Formula & Space group & System & Functional & Remark & Atomic spin population (Voronoi partitioning) [electrons] \\
\hline
monoclinic hafnium oxide & P21/c & pair made of a native O interstitial and Hf-site W, charge +1, spin 1/2, about C1 symmetry, nucleus: O with 3 Hf at 2.03 to 2.17 Å, 2.58 Å from the atom with the most spin & r2SCAN on HSE06 geometries & this charge is never the stable one & 0.031 \\
4H-silicon carbide & - & pair made of Si-site vanadium and Si-site Mg, 4H polytype, charge +1, spin 1, on the hexagonal site of Si and the quasi-cubic site of Si, about Cs symmetry, nucleus: C with 3 Si at 1.85 to 1.86 Å and 1 Mg at 2.16 Å, 3.41 Å from the atom with the most spin & r2SCAN on HSE06 geometries & - & 0.322 \\